Computed values

| crystal | space group | system | functional | ΔEf [eV/atom] |
|---|---|---|---|---|
| CdSi4P4Cl2 | P312, no. 149 | - | r2SCAN+rVV10 | -0.50 |
| Ca3Al2As4 | C2/c | - | r2SCAN+rVV10 | -1.15 |
| Cr3B | I-4 | - | GGA-PBE | -0.22 |
| TlMnS2 | C2/m, no. 12 | - | r2SCAN meta-GGA | -0.68 |
| Cs2WMn2As4 | P42/nnm, no. 134 | - | r2SCAN+rVV10 | -0.44 |
| Rb2BiTaO6 | R-3m, no. 166 | - | r2SCAN meta-GGA | -2.00 |
| LaTiSbO6 | P312, no. 149 | - | r2SCAN meta-GGA | -2.85 |
| Mn2CrTe3 | P63/mcm, no. 193 | - | r2SCAN+rVV10 | -0.47 |
| Mg2ZnN2 | I4/mmm, no. 139 | - | r2SCAN meta-GGA | -0.67 |
| RbLuAgTe4 | P4/nmm, no. 129 | - | GGA-PBEsol | -0.74 |
| NaTiCl5 | P1, no. 1 | - | r2SCAN+U | -1.80 |
| KCO2F | P21/m, no. 11 | - | PBE0 | -1.91 |
| Cd3Mn2O5 | C2/m, no. 12 | - | r2SCAN+U | -1.56 |
| Ca2MgAg | Fm-3m, no. 225 | - | r2SCAN meta-GGA | -0.12 |
| La2MnC6Sb | R3m, no. 160 | - | r2SCAN+rVV10 | -0.32 |
| La3ONSe2 | C2/m, no. 12 | - | r2SCANh | -2.63 |
| Mn3RhB | P4mm | no spin | GGA-PBE | 0.15 |
| MgOsGe2 | Cmcm | - | r2SCAN meta-GGA | -0.15 |
| Heusler Rh2MnGe | - | - | r2SCAN meta-GGA | -0.59 |
| KY5Ag4O10 | P63/mmc | - | r2SCAN meta-GGA | -2.59 |
| InHf3N4 | Pm-3m, no. 221 | - | r2SCAN meta-GGA | -1.29 |
| Rb2GeBr6 | Fm-3m, no. 225 | - | r2SCAN+rVV10 | -1.26 |
| FeBrCl2 | C2/c | - | r2SCAN+U+rVV10 | -0.84 |
| CON2S2 | P21/m, no. 11 | - | r2SCAN+D4 | 0.03 |